FeIr4 (C2/m), Al_Fe, 1 in every 6 substituted by GGA-PBEsol → substitution energy -1.2 eV
Ti3Nb3Si4 (Amm2) by HSE06 hybrid DFT → density of states within about 0.4 eV of the Fermi level 0.259 states/eV per atom
GaAl2BP4(11-20) slab (P3m1), 5.5-Å-thick slab by HSE06 hybrid DFT → calculated smallest direct gap 1.155 eV
Sr3HfV2O9 (P-3m1), Bi substituting for V, 1 in 4 by r2SCAN meta-GGA → density of states within about 0.4 eV of the Fermi level 0.110 states/eV per atom, spin polarisation near the Fermi level 94.84 %, net spin moment of the cell 2 μB, largest spin moment on one atom 0.891 μB
Sc5Fe2Cu (Fmmm), neutral Sc_Cu, 32-atom simulation cell, with respect to the elemental phases by HSE06 hybrid DFT (remark: doubtful: it includes the strain energy of another functional's geometry) → formation energy -6.8 eV
V2CS (R-3m) by SevenNet-l3i5 (machine-learned potential) → volume 11 Å³ per atom
Zr3AgZn2 (P4/mmm), vanadium at the Zr position (13-fold site), 1 in every 12 substituted by MS-PBEl (remark: doubtful: it includes the strain energy of another functional's geometry) → substitution energy 0.9 eV
V3Ir(110) slab (Fm-3m), 8.4-Å-thick slab by optB88-vdW → work function 4.4 eV